First-principles data

Calculations on ZrAs2 [Pnma] with DFT-r2SCAN yield an elongation of the equilibrium crystal habit of 1.01, a flatness of the equilibrium crystal habit of 1.07, a fractional area of the dominant set of symmetry-equivalent faces on the Wulff polyhedron of 27 %, an area-weighted mean surface energy from the Wulff construction of 1.06 J/m2, a 5 nm particle formation energy of -0.798 eV atom⁻¹ and a Wadell sphericity of the Wulff polyhedron of 0.94.
Calculations on Nb3S4 [P63/m] with r²SCAN+rVV10 yield an elongation of the equilibrium crystal habit of 1.18, a flatness of the equilibrium crystal habit of 1, a fractional area of the dominant set of symmetry-equivalent faces on the Wulff polyhedron of 54 %, an area-weighted mean surface energy from the Wulff construction of 1.04 J/m2, a 5 nm particle formation energy of -1.154 eV atom⁻¹ and a Wadell sphericity of the Wulff polyhedron of 0.94.
Calculations on GaSbTe2 [R3m] with r²SCAN+rVV10 yield an elongation of the equilibrium crystal habit of 1.
With r²SCAN+rVV10, we obtain for K2S2 [P-62m] (remark: with most of the surface rearranged) an elongation of the equilibrium crystal habit of 1.06, a flatness of the equilibrium crystal habit of 1, a fractional area of the dominant set of symmetry-equivalent faces on the Wulff polyhedron of 48 %, an area-weighted mean surface energy from the Wulff construction of 0.35 J/m2, a 5 nm particle formation energy of -1.035 eV atom⁻¹ and a Wadell sphericity of the Wulff polyhedron of 0.94.
With DFT-r2SCAN, we obtain for ZnSb2F8 [C2/m] an elongation of the equilibrium crystal habit of 1.56, a flatness of the equilibrium crystal habit of 2.3, a fractional area of the dominant set of symmetry-equivalent faces on the Wulff polyhedron of 51 %, an area-weighted mean surface energy from the Wulff construction of 0.17 J/m2 and a 5 nm particle formation energy of -2.459 eV atom⁻¹.
With DFT-r2SCAN, we obtain for La2YAs2 [P4/mbm] an elongation of the equilibrium crystal habit of 1.22, a flatness of the equilibrium crystal habit of 1, a fractional area of the dominant set of symmetry-equivalent faces on the Wulff polyhedron of 32 %, an area-weighted mean surface energy from the Wulff construction of 0.89 J/m2, a 5 nm particle formation energy of -1.233 eV atom⁻¹ and a Wadell sphericity of the Wulff polyhedron of 0.95.
Calculations on ThCeSi [I4/mmm] with r²SCAN+rVV10 yield an elongation of the equilibrium crystal habit of 1, a flatness of the equilibrium crystal habit of 1.03, a fractional area of the dominant set of symmetry-equivalent faces on the Wulff polyhedron of 50 %, an area-weighted mean surface energy from the Wulff construction of 1.38 J/m2, a 5 nm particle formation energy of -0.295 eV atom⁻¹ and a Wadell sphericity of the Wulff polyhedron of 0.93.
Calculations on CrPd8 [I4/mmm] with DFT-r2SCAN yield an elongation of the equilibrium crystal habit of 1.07, a flatness of the equilibrium crystal habit of 1, a fractional area of the dominant set of symmetry-equivalent faces on the Wulff polyhedron of 52 %, an area-weighted mean surface energy from the Wulff construction of 1.64 J/m2, a 5 nm particle formation energy of 0.114 eV atom⁻¹ and a Wadell sphericity of the Wulff polyhedron of 0.94.